Simulation summary

1. hexagonal silicon carbide (P63mc), Si-site Ga at an a-type TED, 4H crystal, dislocation running along [0001], b = 1/3⟨11-20⟩, plane of glide (1-100), energetically preferred core of those found, line coverage of one defect per 10.1 Å: dielectric-dependent r²SCAN hybrid on r²SCAN geometries (remark: the same calculation in r2SCAN missed its lab check in Si; may not be converged with the cell's size; a better reconstructed core would probably bind less) dislocation binding energy of the defect with charge -1, positive if attractive 1.39 eV